First-principles data

crystal & symmetry & method & remark & result \\
\hline
(103)-oriented tetragonal Mn$_{2}$FeAl$_{3}$ surface & P4/mmm & r²SCAN & on (103), next to Mn & barrier to splitting adsorbed NH3 in r2SCAN 1.24 eV; barrier to splitting gaseous NH3 in r2SCAN 0.62 eV; transition-state energy for splitting NH3 in r2SCAN 0.621 eV \\
monoclinic V$_{2}$Al$_{3}$ & C2/m & r²SCAN & - & net magnetic moment 0.0 μB per atom \\
platinum cobalt oxide delafossite & - & r²SCAN & - & volume 10 Å³ per atom \\
tetragonal Ga$_{2}$BiTe & I4$_{1}$/amd & HSE & - & bulk modulus in HSE06 54 GPa; shear modulus in HSE06 24 GPa; Young's modulus in HSE06 62 GPa \\